First-principles data

[r²SCAN+rVV10] Cd1 Mg1 O12 Pb2 Te2 in P-3: volume = 12.6 Å³/atom
[r²SCAN+rVV10] Fe1 O14 P4 Ru1 Zn2 in P-1: volume = 11.1 Å³/atom
[r²SCAN+rVV10] Au1 Bi3 Cu1 in P21/m: volume = 24.8 Å³/atom
[r²SCAN+rVV10] Ir1 O6 Sr2 Zn1 in I4/m: volume = 12.2 Å³/atom
[r2SCAN meta-GGA] Cu2ZnSiSe4 in P-421m: volume = 21.2 Å³/atom
[r2SCAN meta-GGA] Ge3 O8 Si1 in P-421m: volume = 8.9 Å³/atom
[r²SCAN+rVV10] Cd1 Li2 Pb1 Te4 in Pmn21: volume = 33.2 Å³/atom
[r2SCAN meta-GGA] Cu2CdSnSe3S in Cm: volume = 23.6 Å³/atom
[r²SCAN+rVV10] Cl6 Cs2 Li1 Sb1 in Fm-3m: volume = 28.3 Å³/atom
[r2SCAN meta-GGA] Ag17 Ca2 in R-3m: volume = 19.5 Å³/atom
[r2SCAN meta-GGA] Cs2 F7 Ta1 in P1: volume = 19.4 Å³/atom
[r2SCAN meta-GGA] Au12 Cu3 Pt4 in R3: volume = 16.2 Å³/atom
[r2SCAN meta-GGA] Rb2Zr21O6N18 in P-62m: volume = 13.1 Å³/atom
[r2SCAN meta-GGA] Li5CoN3 in Pmmn: volume = 8.9 Å³/atom
[r²SCAN+rVV10] C1 Li1 N2 Na1 in P4/nmm: volume = 12.1 Å³/atom
[r2SCAN meta-GGA] Nb4MoTe4 in I4/m: volume = 23.9 Å³/atom